* tetragonal SrTiO<sub>3</sub> in I4/mcm, no. 140, titanium-site osmium, charge +2, spin 1, about C1 symmetry, nucleus: Ti with 6 O at 1.88 to 2.01 Å, 3.94 Å from the atom with the most spin: DD-PBE0 on HSE06 geometries (remark: not checked against measurements; some of the distortion may be the host's own) ⁴⁷Ti quadrupolar coupling constant 9.62 MHz
* rutile TiO<sub>2</sub>, titanium-site osmium, charge +1, spin 3/2, about D2h symmetry, nucleus: Ti with 6 O at 1.93 to 2.00 Å, 3.59 Å from the atom with the most spin, mean of 4 alike: r2SCAN on HSE06 geometries (remark: not checked against measurements) ⁴⁷Ti quadrupolar coupling constant -18.9 MHz
* m-HfO<sub>2</sub>, complex formed by hafnium-site titanium and oxygen-site sulfur, charge +1, spin 1/2, on the O site with 3 Hf at a mean 2.08 Å, about C1 symmetry, nucleus: Ti with 6 O at 1.87 to 2.45 Å and 1 S at 2.32 Å, part of the defect, 2.32 Å from the atom with the most spin: HSE06 (remark: not checked against measurements; this charge is never the stable one) ⁴⁷Ti quadrupolar coupling constant -36.8 MHz, quadrupolar asymmetry parameter η<sub>Q</sub> 0.60
* monoclinic ZrO<sub>2</sub> in P2<sub>1</sub>/c, no. 14, complex formed by zirconium-site titanium and zirconium-site silicon, charge -1, spin 1/2, about C1 symmetry, nucleus: Ti with 7 O at 2.01 to 2.37 Å and 1 Si at 2.84 Å, part of the defect and with the most spin: HSE06 (remark: not checked against measurements) ⁴⁷Ti quadrupolar coupling constant -46.9 MHz, quadrupolar asymmetry parameter η<sub>Q</sub> 0.46